{"formula": "PuNa3O4", "sg": "Fmmm", "case": "+3.6% biaxial strain in the (001) plane", "xc": "PET-OMat-S (machine-learned potential)", "energy relative to the unstrained cell [meV/atom]": 12.84, "mean in-plane stress, positive in tension [GPa]": 4.063}
{"formula": "AgPt2Ni3", "sg": "Cm", "xc": "SevenNet-0 (machine-learned potential)", "lowest optical phonon at the zone centre (negative if imaginary) [cm⁻¹]": 51.14}
{"formula": "AgPd2Hg", "sg": "Fm-3m", "xc": "OFR2", "volume [Å³/atom]": 16.4}
{"formula": "Co3Mn", "sg": "P6_3/mmc", "xc": "PBEsol+DMFT", "largest lasting moment of a d shell in the paramagnet [μB]": 1.403, "largest instantaneous moment of a d shell [μB]": 2.462, "mass enhancement of the quasiparticles": 2.074}
{"formula": "Sc5AsO4", "sg": "Immm", "xc": "MACE-MPA-0 (machine-learned potential)", "lowest optical phonon at the zone centre (negative if imaginary) [cm⁻¹]": -135.1}
{"formula": "Li5PS4Cl2", "sg": "Amm2", "xc": "GGA-PBEsol", "hole mass (harmonic mean over directions) [m_e]": 1.363}
{"formula": "NbCaBa2S6", "sg": "C2/m", "case": "at 1 GPa", "xc": "GGA-PBEsol", "density of states within about 0.2 eV of the Fermi level [states/eV per atom]": 0.496}
{"formula": "CrCdTlCl6", "sg": "P312", "xc": "GGA-PBEsol", "lattice constant a [Å]": 6.482, "lattice constant c [Å]": 6.816, "density [g/cm³]": 3.893, "mean distance to the nearest neighbour [Å]": 2.456}
{"formula": "VW3O8", "sg": "Pm", "case": "on the lattice of Ti3VO8", "xc": "GGA-PBEsol", "net moment [μB/atom]": 0.08}
{"formula": "monoclinic tetrathiafulvalene (C6H4S4)", "case": "+1% biaxial strain in the (001) plane", "xc": "r²SCAN+D3(BJ)", "longest distance from H to its first shell of neighbours [Å]": 1.081}
{"formula": "SnSb3", "sg": "Pmm2", "xc": "r²SCAN", "volume [Å³/atom]": 30.7}
{"formula": "Ni7PdPt4", "sg": "P-1", "xc": "GGA-PBEsol", "energy of formation [eV/atom]": -0.04}